r²SCAN+rVV10//rev-vdW-DF2 gives the reaction NO* → N* + O* on Mo(110) precovered with 10.7 O per nm² (1.12 nm² cell) (remark: the same calculation in rev-vdW-DF2 missed its lab check on clean surfaces' barriers; the layer has a lower arrangement that the search missed; the barrier may be too high, as the path starts above the reactants' lowest state; the layer rearranges into a higher form than its reference, and a lower one may exist; no saddle was found on the path; the clean surface's value is doubtful) an energy of the proposed path's top less that on the clean surface, both relative to the gas of 1.13 eV.